{"compound": "clean monoclinic WO₃(001) surface after O-to-S exchange at 1.8 sites per nm²", "system": "cell area 1.08 nm²", "method": "r²SCAN+rVV10", "remark": "from a provisional projection", "mean S-W ICOHP for added sulfur bonded to 1 W [eV]": -8.50, "average S–W ICOBI of added S atoms coordinated to 1 W": 2.01}